aluminium nitride, Fe_i, q = +1, 3 unpaired spins by DFT (PBEsol) → 4th to 6th shortest Fe–N interatomic distance 2.42 Å, radial spring constant between iron and the 4th to 6th closest nitrogen atoms 0.4 eV/Å²
BN (F-43m), Fe on B's site, neutral, 5 unpaired electrons by HSE06 hybrid DFT → distance between Fe and its 4 nearest N neighbours 1.80 Å, Fe–N bond-stretching force constant (4 nearest N neighbours) 23.9 eV/Å²